crystal, symmetry, system, functional, remark, result
Pt3NiAl4, P4/mmm, "Ag substituting for Pt (14-fold site), 1 in 12", DFT-PBEsol, -, ΔE_sub 1.4 eV
AgNO3, R-3c, "neutral O vacancy, 30-atom cell", DFT-HSE06, -, mean outward displacement of first-shell atoms from the defect site -0.106 Å; maximum atomic displacement in the host lattice 1.236 Å
Al2 La1 Ni1 Rh1(100) surface, #129, 4.3 Å thick, BEEF-vdW, doubtful: it includes the strain energy of another functional's geometry, surface energy σ 1.3 J m⁻²
As2 Au1 Ba2 Cu1(112̄0) surface, #187, 11.0 Å thick, PET-MAD-S 1.6 (machine-learned potential), -, surface energy σ 0.7 J m⁻²
Bi2Si3O9, P63/m, -, DFT-PBEsol, -, ΔEf -2.3 eV/atom
H1 Rb1 S1(010) surface, #11, 15.1 Å thick, DFT-PBEsol, -, surface energy σ 0.2 J m⁻²
Ga3 Ge1 Ni4, #146, "neutral Ge monovacancy (V_Ge), 32-atom supercell", DFT (LDA), -, DOS within ~0.4 eV of EF 0.417 states/eV per atom
K4Ta3NbO12, Im-3m, -, DFT-PBEsol, -, computed largest energy gap near the Fermi level 1.952 eV; computed HOMO-LUMO gap 1.952 eV
MgFe6Ge4, -, "(0001) film, about 13 Å thick (on the ordered crystal's own axes), with Si for the outermost Ge", DFT-r2SCAN, -, net spin moment 1.3 μ_B/atom
Bi2 S2 Se1, -, "neutral Se monovacancy (V_Se) in a sheet, 35-atom cell, chemical potentials of the pure elements", MACE-MPA-0 (machine-learned potential), -, defect formation enthalpy ΔHf 1.6 eV
Ag2 Mg1 Se4 Si1, #121, -, AM05, -, computed largest energy gap near the Fermi level 0.783 eV; computed HOMO-LUMO gap 0.783 eV
As1 Cd1 Na1, #216, -, SCAN+rVV10, -, computed E_gap 0.0 eV
Mg3 Rh1 Zn8, #160, "substitutional Sn impurity at the Zn site (Sn_Zn) (site 3 of 4), doped with 12.5% tin", optB86b-vdW, doubtful, DOS within ~0.4 eV of EF 0.306 states/eV per atom
Pd2 Ti3(110) surface, #123, 8.0 Å thick, DFT-r2SCAN, doubtful, surface energy σ 1.8 J m⁻²
La2 Mg1 Mn1 O6, #148, "substitutional Ca impurity at the Mg site (Ca_Mg), 1 out of 4", DFT-PBEsol, -, ΔE_sub 0.5 eV
Ge3 La4 O2 Sn1 Y4, #38, -, SevenNet-0 (machine-learned potential), -, Hill-averaged shear modulus GH 17.92 GPa; isotropic Young's modulus in the Voigt–Reuss–Hill (VRH) scheme 49.44 GPa; largest normal-mode wavenumber at the simulation cell's Brillouin-zone center 295.0 1/cm; enthalpy of mixing ΔH_mix from the I4/mmm end members La₂Y₂Sn₂O and La₂Y₂Ge₂O -10.73 meV per atom; polycrystalline Poisson's ratio ν (Hill average) 0.380; longitudinal wave velocity of the polycrystalline aggregate 3.935 km s⁻¹